molybdenite (molybdenum(IV) sulfide) in P63/mmc, hexagonal, C_S–Cl_S center, 2H polytype, at the measured lattice, charge +1, C3v symmetry, local vibrational mode: the highest of 2 / hybrid DFT (HSE06) / harmonic vibrational frequency: 657 cm⁻¹
zinc-blende Si0.5Ge0.5 in F-43m, cubic, interstitial vanadium, an ordered alloy, charge +1, spin 2, about Td symmetry, nucleus: Ge with 4 Si at 2.40 Å, 6.21 Å from the atom with the most spin, mean of 24 alike / DD-PBE0 on HSE06 geometries (remark: the ground state is unsure; a mean over unlike nuclei or directions) / spin density integrated over the atom's Voronoi cell: 0.005 electrons
short-circuited Ru/wz-AlN/Ru heterostructure with all layers (0001)-oriented, 8 cation planes thick, hcp Ru strained to fit the film, abrupt single-domain model, with 1/3 N removed for each outermost cation at its top interface, polarized toward the top interface, planes counted from the interface that the polarization points away from / r2SCAN+rVV10 (remark: not checked against measurements) / out-of-plane polar cation–anion displacement in cation layer 1: 0.52 Å / out-of-plane polar cation–anion displacement in cation layer 2: 0.54 Å / out-of-plane polar cation–anion displacement in cation layer 3: 0.55 Å / out-of-plane polar cation–anion displacement in cation layer 4: 0.55 Å / out-of-plane polar cation–anion displacement in cation layer 5: 0.55 Å / out-of-plane polar cation–anion displacement in cation layer 6: 0.55 Å
pristine AlN(10-10), ordered monolayer of the thiol C2H6S (R-SH → RS* + H*, R = ethyl, H* on a surface anion), 3.24 molecules per square nanometre, with 1 in the computational cell / optB88-vdW on rev-vdW-DF2 geometries (remark: not checked against measurements) / energy of reaction per attached molecule starting from the unfunctionalised substrate and the gas (negative if downhill): -3.23 eV
layered hexagonal (held flat) GaN with Ca on 12.5% of the cation sites and Sn on 12.5% of the cation sites, stress-free, one quasi-random Ga36Ca6Sn6N48 cell / DFT (LDA) (remark: not checked against measurements) / a lattice parameter: 3.417 Å / c-axis lattice constant: 4.653 Å
decomposition step of surface-bound cyclic C(CH2)CHCHCHCH to cyclic C(CH)CHCHCHCH plus adsorbed H on Hf/N-terminated HfN(100) / RPBE//rev-vdW-DF2 / Ea from the adsorbed reactant: 1.81 eV / saddle-point energy with respect to the gaseous reactant: -0.19 eV
the reaction 2 Ni(CH2CHCH2)Cp(g) + 2 SiH3Cl(g) → Ni2Si(s) + 2 CpH(g) + 2 CH3CHCH2(g) + SiCl2(g) + H2(g) / CCSD(T) with measured sublimation enthalpies and rev-vdW-DF2's formation energy of the solid / enthalpy of reaction at 298 K: -1.42 eV
Ti on Hf's site near the interface of monoclinic HfO2(001) on amorphous SiO2, 0.8 Å into monoclinic HfO2 from interface 2, site bonded to 7 O / DFT (r2SCAN) (remark: one site in one model; one charge is only metastable; a lower electronic state wasn't relaxed; the same calculation in HSE06 missed its lab check) / CTL (-1/-2) relative to the m-HfO2 VBM: 5.46 eV
pristine surface of amorphous Al2O3, surface O atom (bonded to 3 Al; 1.3 Å below the adsorbate-free surface's top heavy atom) beside intact adsorbed RuCp2, θ = 0.90 nm⁻² / r2SCAN ΔSCF on r2SCAN+rVV10 geometries (remark: its lab check passed, but had no case like this; one small patch, and a learned potential made the glass; a bond of the surface opens) / O 1s core-level binding energy (CLBE, from the surface's pre-adsorption vacuum level, aligned to one measured peak): 537.15 eV / O 1s binding energy shift relative to the substrate peak: 0.27 eV / initial-state contribution to the substrate-referenced oxygen 1s binding-energy shift: 0.52 eV / core-hole screening contribution to the O 1s BE shift relative to the substrate signal: -0.25 eV
Rh substituting for one Al atom in the top layer of Al/Co-terminated CoAl(110) / RPBE on rescaled rev-vdW-DF2 geometries (remark: the same calculation in rev-vdW-DF2 missed its lab check on pure metals) / substitution energy of Rh for Al relative to bulk Rh and bulk Al: 1.50 eV / impurity segregation energy, E(this site) − E(same site type 4.1 Å deep): -0.57 eV
bare TiN(100), Si atom (in SiH3; bonded to 3 H, and to 2 Ti of the surface) of the adsorbed product of the step SiH3(NiPr2) → SiH3* + NiPr2*, coverage 0.86 per nm² / r2SCAN ΔSCF on r2SCAN+rVV10 geometries (remark: its lab check passed, but had no case like this; the product may have lower forms) / Si 2p3/2 binding energy (referenced to the Fermi level, calibrated to one measured line): 99.85 eV
disilicon dinitride oxide in Cmc21, orthorhombic, cleavage fracture on (100) planes, sinoite-type, c < b < a setting, cleavage plane through an atomic layer, its atoms divided between the two surfaces, both O-terminated / DFT (r2SCAN) (remark: this cut was chosen for its relaxed work, and a flat one may break fewer bonds) / areal density of broken bonds: 7.5 per nm²
bare Ta(110), surface Ta atom (bonded to 10 Ta, and to Cl of the adsorbate; level with the adsorbate-free surface's top heavy atom; one of 4 alike) beside reacted SiH2Cl2 (split into SiH (on Ta), H (on Ta) and 2 × Cl (on Ta)), coverage 0.81 per nm² / RPBE ΔSCF on r2SCAN+rVV10 geometries (remark: its lab check passed, but had no case like this; other products may be lower) / Ta 4f7/2 binding energy (referenced to the Fermi level, calibrated to one measured line): 22.00 eV / Ta 4f7/2 binding energy shift relative to the substrate peak: 0.43 eV
reaction Ru(CH2CHCHCH2)(PhEt)* + O* → Ru(PhEt)* + CH2CHCHCH2O* on Ru(0001), PhEt: ethylbenzene / harmonic transition-state theory on rev-vdW-DF2 (remark: this method missed its lab check on barriers; a bond is so stretched that an adsorbate may be little more than its pieces; the barrier may be far too high, as the path may not begin at the reactant's lowest pose; only an estimate, as no saddle converged) / log10(kf/s⁻¹) at 200 °C, per site at unit coverages: -9.2 / log10(kf/s⁻¹) at 300 °C, per site at unit coverages: -5.4 / log10(kf/s⁻¹) at 400 °C, per site at unit coverages: -2.8
bare r-TiO2(110) (rutile phase), surface Ti atom (bonded to 5 O, and to O of the adsorbate; 1.3 Å below the adsorbate-free surface's top heavy atom; one of 2 alike) beside reacted hexafluoroacetylacetone (enol) (split into C5HF6O2 (on Ti) and H (on O)), θ = 0.87 nm⁻² / r2SCAN on r2SCAN+rVV10 geometries (remark: other products may be lower; less sure, as electrons probably drifted into a level that the hole pulls down) / Q_Bader of Ti (final state, incl. core-hole charge): 2.12 e
(2×1)-reconstructed Si(100) surface with each dimer atom capped by a single H, etch step Br2(g) → Br (on a further Si and a further Si) + Br (on a further Si), with the surface's Si-Si parted (the first reaction of Br2 near the Si-Si back bond of (*Si)2SiBr2; once the site has reacted with 1 HBr), computational cell spanning 1.18 nm² in the surface plane / RPBE//r2SCAN+rVV10 (remark: r2SCAN+rVV10 missed its lab check on barriers; a lower path may exist; another bond may react more easily) / activation energy from the adsorbed state: 0.68 eV / relative TS energy (separated reactants = 0): 0.80 eV / ΔE‡_rev: 0.20 eV / Ea,overall (largest value of later-state energy minus earlier-state energy): 0.80 eV
monoclinic gallia, Fe_Ga–Sn_Ga center, charge +1, spin 5/2, on the Ga site with 6 O at a mean 2.00 Å and the Ga site with 6 O at a mean 2.00 Å, about C1 symmetry, nucleus: Fe with 6 O at 1.93 to 2.18 Å, part of the defect and with the most spin / hybrid DFT (HSE06) (remark: transition-metal guests' couplings missed their lab check; the orbital term is left out, and may be large) / principal component of the ⁵⁷Fe hyperfine tensor (smallest in absolute value): -20.4 MHz / ⁵⁷Fe principal HFCC (middle of the three by magnitude): -20.7 MHz / ⁵⁷Fe hyperfine A-tensor principal value (largest in magnitude): -20.8 MHz / core-polarization contribution to the ⁵⁷Fe isotropic hyperfine coupling constant: -29.9 MHz
the gas-phase protolysis Ta(CH3O)2(CH3)Cl2 + CH3OH → Ta(CH3O)3Cl2 + CH4 / transition-state theory with Eckart tunneling on ωB97M-V//ωB97X-D3(BJ) (remark: this method missed its lab check on rates) / log₁₀ of the rate coefficient in cm³ molecule⁻¹ s⁻¹ at 100 °C in the high-pressure limit: -15.8 / log₁₀ of the rate coefficient in cm³ molecule⁻¹ s⁻¹ at 200 °C in the high-pressure limit: -15.6 / log₁₀ of the rate coefficient in cm³ molecule⁻¹ s⁻¹ at 300 °C in the high-pressure limit: -15.5 / log₁₀ of the rate coefficient in cm³ molecule⁻¹ s⁻¹ at 400 °C in the high-pressure limit: -15.3
initially bare amorphous HfO2, then with 0.8 HBr per nm² added, recoil ejection of OH from the surface, 8.44 eV center-of-mass recoil of OH along the outward normal, with its O atom 1.17 Å below the highest atom and 2 O-Hf bonds to the substrate, cell area 1.19 nm², T = 0 K, one trajectory / r2SCAN molecular dynamics (remark: a learned potential made the glass) / OH displacement along the outward normal at t = 5.62 fs: 0.54 Å / OH displacement along the outward normal at t = 11.84 fs: 1.07 Å / OH displacement along the outward normal at t = 17.74 fs: 1.50 Å / OH displacement along the outward normal at t = 25.74 fs: 2.00 Å / OH displacement along the outward normal at t = 36.02 fs: 2.52 Å / OH displacement along the outward normal at t = 47.8 fs: 3.00 Å
Mg substituting for Ir in amorphous Ir45Ta55, sample mean, one value per site / DFT (r2SCAN) (remark: not checked against measurements; a learned potential made the glass; only 1 site gave a value; sites were chosen for an easy hop of the host's atom) / ΔE‡ for the hop into a neighboring Ir vacancy: 0.88 eV
bixbyite-phase In2O3(111) after hydroxylation, with 3.4 OH/nm² in bridging positions, C atom (in C12H33HfN4; bonded to 3 H and C; one of 4 alike) of reacted Hf(NEtMe)4 (turned into C12H33HfN4 (with H from the slab, on O)), θ = 0.56 nm⁻² / r2SCAN ΔSCF on r2SCAN+rVV10 geometries (remark: not checked against measurements; other products may be lower) / C 1s binding energy shift relative to C bonded to 3 H and one C in gas-phase Hf(NEtMe)4: -0.68 eV / initial-state contribution to the C 1s core-level shift relative to C bonded to 3 H and C in gaseous Hf(NEtMe)4: 0.28 eV / ΔEFS for C 1s relative to C bonded to 3 H and C in gaseous Hf(NEtMe)4: -0.96 eV
dissociation of adsorbed SiH2I2 into adsorbed SiHI2 and H on CH2CHCH2-precovered Co/Si-terminated CoSi(100) (3.4 CH2CHCH2/nm²), 1.17 nm² of surface per periodic cell / optB88-vdW//rev-vdW-DF2 (remark: not checked against measurements; the layer rearranges into a higher form than its reference, and a lower one may exist; it may split as it lands) / reaction energy for separately adsorbed reactants and products: -0.12 eV
B1 magnesia, point defect Cr_Mg, spin magnetic moments of 2 and 3 μB in charge states +2 and +1, respectively / DFT (r2SCAN) / total mass-weighted distortion ΔQ (+2/+1): 1.04 amu^½ Å / max. atomic displacement, +2/+1: 0.10 Å
antipolar orthorhombic (Pbca) ZrO2 with Al on 6.25% of the cation sites and Ta on 6.25% of the cation sites, clamped to the polar phase's (001) plane at 0% biaxial strain, in its own lowest orientation, one quasi-random Zr28Al2Ta2O64 cell / HSE06 on r2SCAN+rVV10 geometries (remark: not checked against measurements) / highest occupied level relative to that of the polar Pca2_1 film, aligned at the anions: -0.04 eV / CBM relative to the polar Pca21 film's CBM, anion-aligned: -0.15 eV